First-principles data

SnAlMg4 (space group P4/mmm, tetragonal) by DFT-PBEsol => elastic stiffness c33 64.64 GPa, elastic stiffness c44 27.91 GPa, Voigt-Reuss-Hill Poisson ratio ν_VRH 0.277, longitudinal wave velocity of the polycrystalline aggregate 5.146 km s⁻¹, transverse acoustic velocity v_T in polycrystalline form 2.858 km s⁻¹, Debye temperature from elastic constants 324.9 K
Ni2NdP2 (space group I4/mmm, tetragonal) by HSEsol => magnetic moment 0.60 μB/atom